r2SCAN gives AlHf₂N₂Sb (space group P6₃/mmc) a volumetric mass density of 10.84 g/cm^3, a signed distance to the hull of all other phases (positive above) of 472 meV/atom, a cohesion energy of 5.66 eV atom⁻¹ and a density of states at the Fermi level of 0.31 per eV per atom.

r2SCAN gives AlCaGeN₃ (space group Cc) a volumetric mass density of 4.01 g/cm^3, a signed distance to the hull of all other phases (positive above) of -11 meV/atom and a cohesion energy of 5.08 eV atom⁻¹.

r2SCAN gives LaCo7Hg2 (space group R3m) a volumetric mass density of 10.32 g/cm^3, a signed distance to the hull of all other phases (positive above) of 324 meV/atom, a cohesion energy of 3.62 eV atom⁻¹ and a density of states at the Fermi level of 0.56 per eV per atom.

r2SCAN predicts that AlPdSc (space group Pnma) has a volumetric mass density of 5.62 g/cm^3, a cohesion energy of 4.80 eV atom⁻¹ and a density of states at the Fermi level of 0.446 per eV per atom.

r2SCAN predicts that Li2LaPt3 (space group P6/mmm) has a volumetric mass density of 12.09 g/cm^3, a signed distance to the hull of all other phases (positive above) of -19 meV/atom, a cohesion energy of 4.90 eV atom⁻¹ and a density of states at the Fermi level of 0.51 per eV per atom.

r2SCAN gives PdSn₆Y₂ (space group Cmmm) a volumetric mass density of 7.35 g/cm^3, a signed distance to the hull of all other phases (positive above) of -6 meV/atom, a cohesion energy of 4.10 eV atom⁻¹ and a density of states at the Fermi level of 0.31 per eV per atom.

r2SCAN predicts that FeGaNb₄ (space group P4/mcc) has a volumetric mass density of 8.29 g/cm^3, a signed distance to the hull of all other phases (positive above) of 83 meV/atom, a cohesion energy of 5.65 eV atom⁻¹ and a density of states at the Fermi level of 0.87 per eV per atom.

r2SCAN predicts that MgNbO₆Ta (space group P4̄2₁m) has a volumetric mass density of 6.38 g/cm^3, a signed distance to the hull of all other phases (positive above) of 22 meV/atom and a cohesion energy of 6.73 eV atom⁻¹.

r2SCAN+rVV10 gives BiO₈Sc₂Ta (space group Imm2) a volumetric mass density of 6.83 g/cm^3 and a cohesion energy of 6.35 eV atom⁻¹.

r2SCAN predicts that TmV17B36 (space group P6/mmm) has a volumetric mass density of 5.51 g/cm^3, a signed distance to the hull of all other phases (positive above) of 25 meV/atom and a density of states at the Fermi level of 0.38 per eV per atom.

r2SCAN+rVV10 gives Au2InBi2 (space group P63/mmc) a volumetric mass density of 11.93 g/cm^3, a signed distance to the hull of all other phases (positive above) of 92 meV/atom, a cohesion energy of 3.09 eV atom⁻¹ and a density of states at the Fermi level of 0.37 per eV per atom.

r2SCAN predicts that ClGaH₂O₂ (space group C2/m) has a volumetric mass density of 3.23 g/cm^3, a signed distance to the hull of all other phases (positive above) of 25 meV/atom and a cohesion energy of 3.81 eV atom⁻¹.

r2SCAN predicts that CaNb₂O₄ (space group Pnma) has a volumetric mass density of 6.02 g/cm^3, a signed distance to the hull of all other phases (positive above) of 217 meV/atom and a cohesion energy of 6.47 eV atom⁻¹.

r2SCAN predicts that As₂HfMg (space group I4₁/amd) has a volumetric mass density of 7.15 g/cm^3, a signed distance to the hull of all other phases (positive above) of 21 meV/atom, a cohesion energy of 4.36 eV atom⁻¹ and a density of states at the Fermi level of 0.07 per eV per atom.

r2SCAN gives CrF₆Y (space group R3̄) a volumetric mass density of 3.50 g/cm^3, a signed distance to the hull of all other phases (positive above) of 44 meV/atom and a cohesion energy of 5.36 eV atom⁻¹.

r2SCAN predicts that BaCaSn₂ (space group Pmmn) has a volumetric mass density of 4.91 g/cm^3, a signed distance to the hull of all other phases (positive above) of 23 meV/atom, a cohesion energy of 3.44 eV atom⁻¹ and a density of states at the Fermi level of 0.37 per eV per atom.

r2SCAN+rVV10 predicts that tetragonal InTe (space group I4/mcm) has a volumetric mass density of 6.28 g/cm^3, a signed distance to the hull of all other phases (positive above) of 67 meV/atom and a cohesion energy of 2.95 eV atom⁻¹. When it is measured, the density is 6.29 g/cm³ (tetragonal).

r2SCAN predicts that NaSc7Ta4WC9F6 (space group Cm) has a volumetric mass density of 6.78 g/cm^3, a signed distance to the hull of all other phases (positive above) of 101 meV/atom, a cohesion energy of 6.78 eV atom⁻¹ and a density of states at the Fermi level of 0.24 per eV per atom.

r2SCAN predicts that AlCo₅ (space group P4/mmm) has a volumetric mass density of 7.88 g/cm^3, a cohesion energy of 4.64 eV atom⁻¹ and a density of states at the Fermi level of 0.543 per eV per atom.

r2SCAN predicts that CdCu₂S₂Se₂Si (space group C2) has a volumetric mass density of 4.93 g/cm^3, a signed distance to the hull of all other phases (positive above) of 12 meV/atom and a cohesion energy of 3.61 eV atom⁻¹.

r2SCAN predicts that Ni₆Rh₃Sb₇Te₅ (space group P31m) has a volumetric mass density of 8.32 g/cm^3, a signed distance to the hull of all other phases (positive above) of 66 meV/atom, a cohesion energy of 3.79 eV atom⁻¹ and a density of states at the Fermi level of 0.53 per eV per atom.

r2SCAN+rVV10 gives Ag₂GeHgS₂Se₂ (space group C2) a volumetric mass density of 6.15 g/cm^3, a signed distance to the hull of all other phases (positive above) of 21 meV/atom and a cohesion energy of 3.09 eV atom⁻¹.

HSE06+D3 gives Mo₁₇ReS₃₆ (space group P6̄m2) a volumetric mass density of 5.50 g/cm^3 and a signed distance to the hull of all other phases (positive above) of 20 meV/atom.

r2SCAN gives H₄Mg₂O₁₀Pt₂Sn (space group R3̄) a volumetric mass density of 4.45 g/cm^3, a signed distance to the hull of all other phases (positive above) of 99 meV/atom and a cohesion energy of 4.35 eV atom⁻¹.